Calculated properties

[HSE06 + SOC] SrCa2PN in P4/mmm: S (undoped, 600 K) = -215 μV K⁻¹, S (undoped, 900 K) = -170 μV K⁻¹
[r²SCAN + SOC] Zr2MnRu5Si2 in P4/mbm: Mn orbital magnetic moment (spin quantization axis along c) = 0.022 μB, orbital moment μ_L of Mn for spins parallel to the a axis = 0.017 μB
[r²SCAN+rVV10 with HSE06 band edges] orthorhombic Rh2S3(100) deposited on cubic PtAs2(100): valence band offset E_v(Rh2S3) − E_v(PtAs2) = -0.03 eV, conduction band offset E_c(Rh2S3) − E_c(PtAs2) = 0.47 eV
[r2SCAN meta-GGA] V2PdPt in Cmmm (remark: The state that began with all its spins parallel has lost its moments, and lies 57 meV per spin above this order in r2SCAN, which is far less than parallel spins do in the model. So its spins don't follow the model, and none of these values can be relied on): spin-wave velocity along the slowest direction = 58 km/s
[r2SCAN meta-GGA] Sc3Ir4Si4 in Immm, 193Ir Mössbauer effect: nuclear quadrupole splitting of Ir = -3.72 mm/s, electric field gradient V_zz at Ir = -23.4 ×10²¹ V/m², EFG asymmetry (Ir) = 0.46
[r²SCAN + SOC] Fe4Ge in I4/m: Fe orbital magnetic moment (spin quantization axis along c) = 0.068 μB, orbital moment μ_L of Fe for spins parallel to the a axis = 0.058 μB
[r2SCAN meta-GGA] V2AuSn in I4/mmm: electric field gradient V_zz at Au = -23.0 ×10²¹ V/m², EFG asymmetry (Au) = 0.00
[r2SCAN meta-GGA] Ba3Pt2Ag4 in C2/m: electric field gradient V_zz at Pt = 19.0 ×10²¹ V/m², EFG asymmetry (Pt) = 0.13
[r²SCAN+rVV10] Au2InBi2 in P63/mmc, 197Au Mössbauer effect: nuclear quadrupole splitting of Au = -0.83 mm/s, electric field gradient V_zz at Au = -7.80 ×10²¹ V/m², EFG asymmetry (Au) = 0.00
[r2SCAN meta-GGA] CoInZrS3 in Cmcm: Néel point = 50 K, spin-wave velocity along the slowest direction = 1.1 km/s
[DD-RSH-CAM] AgHg2AlSe4 in I-42m, vacant selenium site (remark: further charges may be stable): charge-state transition level (0/2+) referenced to the VBM = 0.91 eV, charge-state transition level (0/2+) under the CBM = 0.41 eV
[r²SCAN with hybrid band edges] amorphous Ca0.8Si0.2O1.2 on monolayer WSe2 (remark: a learned potential made the glass; this method failed its lab check): valence band discontinuity (barrier for holes from WSe2 into Ca0.8Si0.2O1.2) = 1.13 eV